Simulation summary

A random solid solution of Mg0.125Ni0.875MoO4 (space group P2/c) was studied in r²SCAN+U, where its mean sizes of spin moments in atomic spheres (Ni) equals 1.69 μB. Within r²SCAN+U, a random solid solution of Y0.875Ca0.125VO3 (space group Pnma) is found to have a mean sizes of spin moments in atomic spheres (V) of 1.42 μB. A random solid solution of Mn0.067Al0.933Sb (space group F-43m) was studied in r²SCAN+rVV10, where its mean sizes of spin moments in atomic spheres (Mn) equals 4.13 μB. A random solid solution of Cr0.367Zn0.633Te (space group F-43m) was studied in r²SCAN+rVV10, where its mean sizes of spin moments in atomic spheres (Cr) equals 3.66 μB and its mean sizes of spin moments in atomic spheres (Te) equals 0.07 μB. Within r2SCAN, a random solid solution of Cu0.75Fe2.25Sn (space group P6_3/mmc) is found to have a mean sizes of spin moments in atomic spheres (Fe) of 2.81 μB and a mean sizes of spin moments in atomic spheres (Sn) of 0.07 μB. A random solid solution of Ir0.267Co0.733Al (space group Pm-3m) was studied in r2SCAN, where its mean sizes of spin moments in atomic spheres (Co) equals 0.68 μB and its mean sizes of spin moments in atomic spheres (Ir) equals 0.06 μB. A random solid solution of Sr0.375Ca0.625V4O9 (space group P4/n) was studied in r²SCAN+U, where its mean sizes of spin moments in atomic spheres (V) equals 0.70 μB. A random solid solution of Y2.667Gd0.333GaO6 (space group Cmc2_1) was studied in r2SCAN, where its mean sizes of spin moments in atomic spheres (Gd) equals 6.84 μB. A random solid solution of Mg0.25Ni0.75TiO3 (space group R-3) was studied in r²SCAN+U, where its mean sizes of spin moments in atomic spheres (Ni) equals 1.69 μB. Within r²SCAN+U, a random solid solution of Y0.25Ca0.75VO3 (space group Pnma) is found to have a mean sizes of spin moments in atomic spheres (V) of 0.94 μB. Within r2SCAN, a random alloy of Mg0.75V0.25S (space group Fm-3m) is found to have a mean sizes of spin moments in atomic spheres (V) of 2.42 μB. A random alloy of La0.5Y0.5VO3 (space group P21/c) was studied in r²SCAN+U, where its mean sizes of spin moments in atomic spheres (V) equals 1.49 μB.